Relaxed structures from a DFT study of CH2 adsorbed on Ir(100)

They can include metastable forms and reference structures, such as a clean host or a free molecule. Learned potentials proposed many of the starting structures, and made any amorphous part.

A slab (CH2Ir80), relaxed in rev-vdW-DF2 with the first 48 atoms held:
83
Lattice="10.9144 0 0 0 10.9144 0 0 0 22.5" pbc="T T F"
Ir 0 0 6
Ir 2.729 0 6
Ir 5.457 0 6
Ir 8.186 0 6
Ir 0 2.729 6
Ir 2.729 2.729 6
Ir 5.457 2.729 6
Ir 8.186 2.729 6
Ir 0 5.457 6
Ir 2.729 5.457 6
Ir 5.457 5.457 6
Ir 8.186 5.457 6
Ir 0 8.186 6
Ir 2.729 8.186 6
Ir 5.457 8.186 6
Ir 8.186 8.186 6
Ir 1.364 1.364 7.929
Ir 4.093 1.364 7.929
Ir 6.822 1.364 7.929
Ir 9.55 1.364 7.929
Ir 1.364 4.093 7.929
Ir 4.093 4.093 7.929
Ir 6.822 4.093 7.929
Ir 9.55 4.093 7.929
Ir 1.364 6.822 7.929
Ir 4.093 6.822 7.929
Ir 6.822 6.822 7.929
Ir 9.55 6.822 7.929
Ir 1.364 9.55 7.929
Ir 4.093 9.55 7.929
Ir 6.822 9.55 7.929
Ir 9.55 9.55 7.929
Ir 0 0 9.859
Ir 2.729 0 9.859
Ir 5.457 0 9.859
Ir 8.186 0 9.859
Ir 0 2.729 9.859
Ir 2.729 2.729 9.859
Ir 5.457 2.729 9.859
Ir 8.186 2.729 9.859
Ir 0 5.457 9.859
Ir 2.729 5.457 9.859
Ir 5.457 5.457 9.859
Ir 8.186 5.457 9.859
Ir 0 8.186 9.859
Ir 2.729 8.186 9.859
Ir 5.457 8.186 9.859
Ir 8.186 8.186 9.859
Ir 1.37 1.365 11.812
Ir 4.093 1.363 11.818
Ir 6.816 1.365 11.812
Ir 9.55 1.365 11.815
Ir 1.37 4.093 11.812
Ir 4.093 4.094 11.818
Ir 6.816 4.093 11.812
Ir 9.55 4.092 11.815
Ir 1.363 6.822 11.826
Ir 4.093 6.827 11.827
Ir 6.823 6.822 11.826
Ir 9.55 6.82 11.826
Ir 1.363 9.549 11.826
Ir 4.093 9.545 11.827
Ir 6.823 9.549 11.826
Ir 9.55 9.552 11.826
Ir 0.005 0.02 13.633
Ir 2.728 0.002 13.639
Ir 5.458 0.002 13.639
Ir 8.181 0.02 13.633
Ir 0.002 2.729 13.634
Ir 2.726 2.729 13.637
Ir 5.459 2.729 13.637
Ir 8.184 2.729 13.634
Ir 0.005 5.437 13.633
Ir 8.181 5.437 13.633
Ir 2.728 5.455 13.639
Ir 5.458 5.455 13.639
Ir 2.72 8.186 13.646
Ir 5.466 8.186 13.646
Ir 8.207 8.186 13.716
Ir 10.893 8.186 13.716
C 9.55 8.185 15.303
H 9.55 7.27 15.908
H 9.55 9.101 15.909

A slab (CH2Ir80), relaxed in rev-vdW-DF2 with the first 48 atoms held:
83
Lattice="10.9144 0 0 0 10.9144 0 0 0 22.5" pbc="T T F"
Ir 0 0 6
Ir 2.729 0 6
Ir 5.457 0 6
Ir 8.186 0 6
Ir 0 2.729 6
Ir 2.729 2.729 6
Ir 5.457 2.729 6
Ir 8.186 2.729 6
Ir 0 5.457 6
Ir 2.729 5.457 6
Ir 5.457 5.457 6
Ir 8.186 5.457 6
Ir 0 8.186 6
Ir 2.729 8.186 6
Ir 5.457 8.186 6
Ir 8.186 8.186 6
Ir 1.364 1.364 7.929
Ir 4.093 1.364 7.929
Ir 6.822 1.364 7.929
Ir 9.55 1.364 7.929
Ir 1.364 4.093 7.929
Ir 4.093 4.093 7.929
Ir 6.822 4.093 7.929
Ir 9.55 4.093 7.929
Ir 1.364 6.822 7.929
Ir 4.093 6.822 7.929
Ir 6.822 6.822 7.929
Ir 9.55 6.822 7.929
Ir 1.364 9.55 7.929
Ir 4.093 9.55 7.929
Ir 6.822 9.55 7.929
Ir 9.55 9.55 7.929
Ir 0 0 9.859
Ir 2.729 0 9.859
Ir 5.457 0 9.859
Ir 8.186 0 9.859
Ir 0 2.729 9.859
Ir 2.729 2.729 9.859
Ir 5.457 2.729 9.859
Ir 8.186 2.729 9.859
Ir 0 5.457 9.859
Ir 2.729 5.457 9.859
Ir 5.457 5.457 9.859
Ir 8.186 5.457 9.859
Ir 0 8.186 9.859
Ir 2.729 8.186 9.859
Ir 5.457 8.186 9.859
Ir 8.186 8.186 9.859
Ir 4.093 1.348 11.803
Ir 1.363 1.374 11.82
Ir 6.823 1.374 11.82
Ir 9.55 1.37 11.819
Ir 1.356 4.101 11.81
Ir 4.093 4.084 11.82
Ir 6.829 4.1 11.81
Ir 9.55 4.09 11.82
Ir 1.363 6.818 11.818
Ir 4.093 6.809 11.819
Ir 6.823 6.818 11.818
Ir 9.55 6.82 11.814
Ir 4.093 9.536 11.818
Ir 9.55 9.547 11.814
Ir 1.372 9.555 11.831
Ir 6.814 9.555 11.831
Ir 8.206 0 13.638
Ir 10.894 0.001 13.638
Ir 0.004 2.736 13.639
Ir 8.181 2.736 13.639
Ir 2.724 5.45 13.639
Ir 5.461 5.449 13.639
Ir 8.188 5.456 13.64
Ir 10.912 5.456 13.64
Ir 2.727 8.163 13.641
Ir 5.458 8.163 13.641
Ir 8.189 8.181 13.64
Ir 10.911 8.181 13.64
Ir 2.74 2.708 13.706
Ir 5.446 2.708 13.706
Ir 2.689 10.878 13.657
Ir 5.497 10.878 13.657
H 4.092 0.567 15.028
C 4.093 1.787 14.962
H 4.093 2.033 16.037
